{"compound": "interstitial O near the interface of amorphous ZrO2 on amorphous Al2O3", "system": "1.5 Å into the amorphous Al2O3 from interface 1, bonded to 1 Al + 3 Zr at charge +2, bonded to 3 Al + 1 Zr at charge -2", "method": "TASK", "remark": "one site in one model; shallow levels aren't counted; includes a wider rearrangement of the stack; the defect moves or rebonds away from this site; its depth differs with its charge", "stable charge state at the a-ZrO2 VBM [e]": 2, "equilibrium charge state at EF = EC in a-ZrO2 [e]": -2}
{"compound": "O vacancy decorated with 2 H atoms near the amorphous ZrO2/amorphous SiO2 interface", "system": "1.2 Å into the amorphous ZrO2 from interface 1", "method": "TASK", "remark": "one site in one model; shallow levels aren't counted; the passivant doesn't stay bonded at the defect; the defect moves or rebonds away from this site; a nearby site is lower; a lower state of another sort isn't counted", "stable charge state at the a-ZrO2 VBM [e]": 4, "equilibrium charge state at EF = EC in a-ZrO2 [e]": 0.00}